{"formula": "trigonal NaCdCrF6", "sg": "#163", "xc": "r²SCAN", "largest spin moment on one atom [μB]": 2.870}